DFT results

DFT-PBEsol gives anatase TiO2:In,H (2 In replacing Ti, 2 interstitial H, 8-formula-unit cell) (lowest-energy configuration found, zero stress, space group P1) (remark: not checked against measurements) a calculated band-gap energy of 2.14 eV. HSE06 on r2SCAN+rVV10 geometries gives polar orthorhombic (Pca21) HfO2 ((011) film at 0% biaxial strain, lowest unconstrained path found for polarization reversal in 32 formula units) a calculated band-gap energy (at the transition state) of 6.15 eV. DFT-PBEsol gives 1L-SnSe in the SnS-type phase (ε_biaxial = -4%, optimised from a polar initial guess) (remark: not checked against measurements; it has no polar well) a calculated band-gap energy of 0.92 eV. HSE06 on r2SCAN+rVV10 geometries gives HfO2 (polar orthorhombic Pca2₁) doped with Ca on 3.12% of the cation sublattice and charge-balanced by vacancies on 1.56% of O sites ((111) thin film under -3% biaxial strain, one quasirandom Hf31CaO63 supercell) (remark: not checked against measurements) a calculated band-gap energy (counting any defect levels) of 5.30 eV. HSE06 on r2SCAN+rVV10 geometries predicts that Ca,O-codoped wurtzite Al0.67Sc0.33N with 4.17% of the cation sites occupied by Ca and 4.17% of the anion sites by O (zero stress, single Al30Sc16Ca2N46O2 SQS, lowest-energy unconstrained switching path found, 48 f.u. reversed) has a calculated band-gap energy (at the transition state) of 3.52 eV. DFT-PBEsol predicts that wz-AlN:Zn,Ti with 16.7% Zn and 16.7% Ti as percentages of all cation sites ((0001) thin film under 0% biaxial strain, one quasirandom Al32Zn8Ti8N48 supercell) (remark: the same calculation in HSE06 missed its lab check) has a calculated band-gap energy (counting any defect levels) of 1.35 eV. DFT-PBEsol predicts that h-BN-like Al0.67Sc0.33N with 16.7% La substitution on the cation sublattice, layers constrained to be planar (on a wurtzite-phase (0001) template at +2% epitaxial strain, single quasirandom Al24Sc16La8N48 supercell) (remark: the same calculation in HSE06 missed its lab check) has a calculated band-gap energy (counting any defect levels) of 1.09 eV. DD-PBE0 on r2SCAN+rVV10 geometries gives a (110)-oriented rock-salt MgO/CaO superlattice (P4/mmm phase, 1/1 cation-layer periodicity, no external stress) (remark: not checked against measurements) a calculated band-gap energy of 5.93 eV. DFT (LDA) gives the tetragonal (P42/nmc) phase of ZrO2 doped with Gd on 6.25% of cation sites, with 1.56% of the O sites vacant for charge compensation (in-plane cell vectors of the polar phase's (111) plane scaled by +3% biaxial strain, own orientation of lowest energy, one special quasi-random Zr30Gd2O63 cell) (remark: not checked against measurements; the tetragonal cell is distorted, and is tetragonal only on average; 4f levels left out) a calculated band-gap energy (counting any defect levels) of 3.89 eV. HSE06 on r2SCAN+rVV10 geometries gives polar orthorhombic (Pca21) HfO2 with Be on 3.12% of the cation sites and compensating vacancies on 1.56% of the O sites (stress-free, one quasi-random Hf31BeO63 cell, uniform polarization reversal with the polar and spacer layers swapping roles) (remark: another path to the same state is lower) a calculated band-gap energy (at the transition state) of 5.82 eV. HSE06 on r2SCAN+rVV10 geometries predicts that antipolar orthorhombic Hf0.5Zr0.5O2 (space group Pbca) in which yttrium and gallium substitute for 3.12% and 3.12% of the cations, respectively, and 1.56% of the oxygen sites are left empty to compensate (fully relaxed Hf15Zr15YGaO63 supercell, one special quasi-random structure) (remark: not checked against measurements) has a calculated band-gap energy (counting any defect levels) of 5.32 eV. HSE06 on r2SCAN+rVV10 geometries gives Hf0.5Zr0.5O2 (polar orthorhombic Pca2₁) doped with Gd on 6.25% of the cation sublattice and charge-balanced by vacancies on 1.56% of O sites ((001) thin film, in-plane biaxial strain 0%, one Hf15Zr15Gd2O63 quasirandom supercell, homogeneous ferroelectric switching along the polar/spacer layer-exchange path) (remark: 4f levels left out) a calculated band-gap energy (at the transition state) of 5.19 eV.